Calculated properties

GaPSSe3 [P1, No. 1], under biaxial strain of +1.5% in the (001) plane | DFT-PBEsol | low-frequency dielectric constant: 10.4
Ba2F8Si [C2/m, No. 12] | DFT-r2SCAN | electron band mass: 0.60 m_0
N4ScTi3 [Cmmm, No. 65] | PET-OMat-S (machine-learned potential) | G_Hill: 164.4 GPa | modulus of elasticity (Hill average): 404.6 GPa | VRH Poisson's ratio: 0.231 | v_L (polycrystal): 9.623 km/s | transverse sound velocity v_t of the polycrystalline aggregate: 5.694 km/s | Debye temperature from elastic wave velocities: 871.2 K
BeAgVO4 [I-4] | DFT-HSE06 | calculated E_g: 3.87 eV
Ge2LaNbO8 [I-4, No. 82] | DFT-HSE06 | calculated E_g: 4.21 eV
GeN2O8Sr [C2/m, No. 12] | CAM-B3LYP (remark: without LO-TO splitting) | top zone-centre optical mode: 1144 cm⁻¹
CsY2TlSe4 [P-6m2], +1% uniaxial strain along [0001] | DFT-PBEsol | frequency of the lowest Γ-point optical mode (negative values denote imaginary frequencies): 36.15 cm⁻¹ | average high-frequency dielectric constant: 6.978 | zero-frequency electronic refractive index (directional average): 2.642 | double refraction (n_e − n_o): -0.081
RhIrCu4 [P4/mmm] | PBEsol+DMFT | largest screened d-shell local moment in the paramagnetic phase: 0.193 μB | largest instantaneous d-shell moment m_inst: 1.197 μB | QP mass enhancement: 1.106